Simulation summary

CaGa3Ru2 (Cmcm, No. 63); r2SCAN meta-GGA; reflectivity for light of wavelength 450 nm 35 %; reflectivity for light of wavelength 550 nm 49 %; reflectivity for light of wavelength 633 nm 58 %; reflectivity for light of wavelength 650 nm 59 %
Ga5SnTi4 (P4/m, No. 83); r2SCAN meta-GGA; reflectivity for light of wavelength 450 nm 49 %; reflectivity for light of wavelength 550 nm 50 %; reflectivity for light of wavelength 633 nm 50 %; reflectivity for light of wavelength 650 nm 51 %
Al4NiRh3 (P4/mmm, No. 123); r2SCAN meta-GGA; reflectivity for light of wavelength 450 nm 42 %; reflectivity for light of wavelength 550 nm 45 %; reflectivity for light of wavelength 633 nm 49 %; reflectivity for light of wavelength 650 nm 50 %
BaCuPdSi (R3m, No. 160); r2SCAN meta-GGA; reflectivity for light of wavelength 450 nm 42 %; reflectivity for light of wavelength 550 nm 58 %; reflectivity for light of wavelength 633 nm 56 %; reflectivity for light of wavelength 650 nm 55 %
Au3La2Rh (Pmm2, No. 25); r2SCAN meta-GGA; reflectivity for light of wavelength 450 nm 46 %; reflectivity for light of wavelength 550 nm 50 %; reflectivity for light of wavelength 633 nm 49 %; reflectivity for light of wavelength 650 nm 49 %
SrAgGa3 (I4mm); r2SCAN meta-GGA; reflectivity for light of wavelength 450 nm 51 %; reflectivity for light of wavelength 550 nm 58 %; reflectivity for light of wavelength 633 nm 64 %; reflectivity for light of wavelength 650 nm 66 %
In6Mg7 (R-3m, No. 166); r2SCAN meta-GGA; reflectivity for light of wavelength 450 nm 88 %; reflectivity for light of wavelength 550 nm 88 %; reflectivity for light of wavelength 633 nm 88 %; reflectivity for light of wavelength 650 nm 88 %
Au6BiGe2 (C2/m, No. 12); r2SCAN meta-GGA; reflectivity for light of wavelength 450 nm 74 %; reflectivity for light of wavelength 550 nm 76 %; reflectivity for light of wavelength 633 nm 77 %; reflectivity for light of wavelength 650 nm 77 %
La3Pd4Zn4 (Immm, No. 71); r2SCAN meta-GGA; reflectivity for light of wavelength 450 nm 45 %; reflectivity for light of wavelength 550 nm 52 %; reflectivity for light of wavelength 633 nm 61 %; reflectivity for light of wavelength 650 nm 61 %
PdRh (R-3m, No. 166); r2SCAN meta-GGA; reflectivity for light of wavelength 450 nm 73 %; reflectivity for light of wavelength 550 nm 78 %; reflectivity for light of wavelength 633 nm 80 %; reflectivity for light of wavelength 650 nm 80 %
In2LaRh4Y (P-6m2, No. 187); r2SCAN meta-GGA; reflectivity for light of wavelength 450 nm 55 %; reflectivity for light of wavelength 550 nm 59 %; reflectivity for light of wavelength 633 nm 60 %; reflectivity for light of wavelength 650 nm 60 %
Ag3BO3 (P6_3/mmc, No. 194); r²SCAN+rVV10; reflectivity for light of wavelength 450 nm 21 %; reflectivity for light of wavelength 550 nm 17 %; reflectivity for light of wavelength 633 nm 16 %; reflectivity for light of wavelength 650 nm 17 %